First-principles data

When Mg2RaAs2 [P-3m1] is calculated with DFT (r2SCAN), the net magnetization is 0.00 μ_B/atom.